Calculated properties

SiO2 (001) [P41212] with a GdVO4 (110) overlayer | r²SCAN+rVV10 | shortest interfacial contact distance 1.66 Å | interfacial dipole energy -3.05 eV
Bi2GeO5 (110) with a Ru (10-10) overlayer | r²SCAN+rVV10 | shortest interfacial contact distance 2.05 Å | interfacial dipole energy 1.50 eV
RbSmS2 (0001) with a NbGa3 (101) overlayer | r²SCAN+rVV10 | shortest interfacial contact distance 3.41 Å | interfacial dipole energy 2.23 eV
ZnSiAs2 (110) with a Re (10-11) overlayer | r²SCAN+rVV10 | shortest interfacial contact distance 2.39 Å | interfacial dipole energy 0.61 eV
CaIn2P2 (10-12) with a CaAg (010) overlayer | r²SCAN+rVV10 | shortest interfacial contact distance 2.47 Å | interfacial dipole energy -1.94 eV
rhombohedral MoS2 (0001) with a CrB4 (001) overlayer | r²SCAN+rVV10 | shortest interfacial contact distance 2.43 Å | interfacial dipole energy -0.19 eV
P4/mmm FePt(100) on R-3m CdCN2(01-12) | r²SCAN+rVV10 | shortest interfacial contact distance 2.03 Å | interfacial dipole energy -0.17 eV
P6/mmm LaCu2(10-10) on R3m InGaZnO4(11-20) | r²SCAN+rVV10 | shortest interfacial contact distance 2.18 Å | interfacial dipole energy -1.45 eV
R-3m Bi(01-12) on P42/mnm MnF2(100) | r²SCAN+rVV10 | shortest interfacial contact distance 2.84 Å | interfacial dipole energy -0.35 eV
PtO2 (010) with a MnAs (10-10) overlayer | r²SCAN+rVV10 | shortest interfacial contact distance 1.89 Å | interfacial dipole energy -2.38 eV
WS2 (0001) with a Ni5Ge3 (001) overlayer | r²SCAN+rVV10 | shortest interfacial contact distance 2.18 Å | interfacial dipole energy 0.11 eV
CuGaO2 (01-12) with a Ni3Si (110) overlayer | r²SCAN+rVV10 | shortest interfacial contact distance 2.00 Å | interfacial dipole energy -0.07 eV
LaCuOS (102) with a ScAl3 (110) overlayer | r²SCAN+rVV10 | shortest interfacial contact distance 1.99 Å | interfacial dipole energy 0.56 eV
hexagonal GaN (11-20) with a PrCd (100) overlayer | r²SCAN+rVV10 | shortest interfacial contact distance 2.30 Å | interfacial dipole energy -1.79 eV
MgGeO3 (110) with a Pt2Ge (10-10) overlayer | r²SCAN+rVV10 | shortest interfacial contact distance 1.92 Å | interfacial dipole energy 0.58 eV
BaSrTi2O6 (100) [perovskite (110)] with a MoP (0001) overlayer | r²SCAN+rVV10 | shortest interfacial contact distance 1.96 Å | interfacial dipole energy 0.46 eV
GaAs (110) with a TiTe2 (0001) overlayer | r²SCAN+rVV10 | shortest interfacial contact distance 3.41 Å | interfacial dipole energy 0.14 eV
SiO2 (101) [P41212] with a SrAg5 (0001) overlayer | r²SCAN+rVV10 | shortest interfacial contact distance 2.26 Å | interfacial dipole energy -2.99 eV
ScAlN2 (100) [wurtzite (11-20)] with a Mo2N (101) overlayer | r²SCAN+rVV10 | shortest interfacial contact distance 1.95 Å | interfacial dipole energy -0.62 eV
Fm-3m Rh(110) on F-43m ZnS(110) | r²SCAN+rVV10 | shortest interfacial contact distance 2.21 Å | interfacial dipole energy -0.38 eV
R-3m HgIn(10-14) on I-4 ZnIn2Se4(100) | r²SCAN+rVV10 | shortest interfacial contact distance 2.69 Å | interfacial dipole energy -1.06 eV
Ba2PdF6 (100) with a TaB2 (10-12) overlayer | r²SCAN+rVV10 | shortest interfacial contact distance 1.96 Å | interfacial dipole energy -0.14 eV
Cu2GeSe3 (010) with a Cu (111) overlayer | r²SCAN+rVV10 | shortest interfacial contact distance 2.32 Å | interfacial dipole energy 0.03 eV
FeP2 (001) with a ThGe (100) overlayer | r²SCAN+rVV10 | shortest interfacial contact distance 2.38 Å | interfacial dipole energy -1.09 eV